tetragonal ZrTiCu (space group I4mm, tetragonal) by r2SCAN meta-GGA → mass per unit volume 6.516 g/cm3, ⟨dNN⟩ 2.724 Å, unit-cell parameter a 3.075 Å, c-axis length 10.93 Å, mean distance between the copper site and the 12 closest atoms 2.875 Å
trigonal AlGeSb (space group P-3m1, trigonal) by r2SCAN meta-GGA → mass per unit volume 4.414 g/cm3, ⟨dNN⟩ 2.602 Å, unit-cell parameter a 4.264 Å, c-axis length 10.58 Å, mean distance between the aluminum site and the 4 closest atoms 2.635 Å